Computed values

Formula & Symmetry & System & Functional & Substitution energy E_sub [eV] \\
\hline
BaCu3S3 & R-3, no. 148 & I_S, 1 out of 12 & DFT-HSE06 & -0.6 \\